Simulation summary

With DFT (r2SCAN), we obtain for Heusler Pd₂MnAl a formation energy of -0.72 eV per atom. Calculations on TiV₂O₄ in No. 2 with r2SCAN+U yield a formation energy of -2.63 eV per atom.